Task: estimate the HSE06 ΔSCF on r2SCAN+rVV10 geometries result for a surface Hf atom (bonded to 6 O, and to Br of the adsorbate; 1.3 Å below the adsorbate-free surface's top heavy atom; one of 2 alike) beside reacted Br2 (split into Br (on Hf) and Br (on O)) on bare monoclinic HfO2(-111) (coverage 0.76 per nm²) (remark: its lab check passed, but had no case like this; its calibration, in a metal, may not carry over; other products may be lower; less sure for a transition metal in a compound).
Answer: binding energy E_b of the hafnium 4f7/2 level with respect to the vacuum level of the surface without adsorbates (calibrated to one measured line) 21.65 eV